## SrGe6 (R-3m, No. 166)
r²SCAN+rVV10 results
formation energy from the elements: -0.21 eV atom⁻¹

## NaBH4 (P42/nmc), (110) surface
r2SCAN meta-GGA results
E_vac − E_VBM: 7.35 eV

## Hg3O2(TeO3) (P63mc, No. 186)
r²SCAN+rVV10 results
net spin moment: 0.00 μB per atom

## Co3Rh5 (R-3m)
r2SCAN meta-GGA results
average volume per atom: 12.9 A^3/atom

## CuMgMnGaO4 (I-4, No. 82)
r²SCAN+U results
average volume per atom: 12.2 A^3/atom

## BiNi3O6 (R-3)
r²SCAN+U+rVV10 results
average volume per atom: 10.6 A^3/atom

## Sn2OS3 (P2/m, No. 10)
r²SCAN+rVV10 results
average volume per atom: 20.2 A^3/atom

## Mg3NbO5 (C2/m, No. 12)
r2SCAN meta-GGA results
density: 4.20 g/cm3
energy relative to competing phases: 168 meV/atom
cohesive energy of the solid: 5.64 eV atom⁻¹

## Mn2FeGeO6 (Pna21, No. 33)
r²SCAN+U results
average volume per atom: 10.8 A^3/atom

## ScMo3O6 (Ia-3, No. 206)
r²SCAN+U results
density: 5.77 g/cm3
energy relative to competing phases: 103 meV/atom

## YIrB (P21/c, No. 14)
r2SCAN meta-GGA results
formation energy from the elements: -0.82 eV atom⁻¹

## Cs4Os2O3Br9 (I4/mmm, No. 139)
r²SCAN+rVV10 results
remark: the magnetic order is undecided
net spin moment: 0.06 μB per atom